Simulation summary

formula	space group	case	method	result
MgZn$_2$Se$_2$Te	No. 44	-	HSE06	calculated direct band gap 2.206 eV
Sn$_3$ZrSe$_8$	No. 164	-	HSE06	calculated direct band gap 1.568 eV; hole eff. mass (directional harmonic avg.) 0.309 m_e
IrTeCl	P3m1	-	r²SCAN0	calculated direct band gap 3.422 eV
CaHg$_2$Cd$_2$S$_5$	No. 44	-	DD-PBE0	calculated direct band gap 1.675 eV
GeSi$_2$	No. 74	-1% uniaxial strain along [010]	HSE06	calculated direct band gap 1.545 eV
SrAl2Te4	Cccm	-	HSE12	calculated direct band gap 2.618 eV
Ruddlesden-Popper Ba$_2$SnO$_4$	No. 139	-1.6% biaxial strain in the (001) plane	DD-RSH-CAM	calculated direct band gap 6.207 eV
In$_3$Al$_3$Sb$_2$As$_4$	No. 156	at 3 GPa	revM11	calculated direct band gap 5.229 eV